First-principles data

RbNdO2 [R-3m, #166]
functional: r²SCAN
electron effective mass in the ab plane: 0.61 m_0
electron mass parallel to the c-axis: 0.62 m_0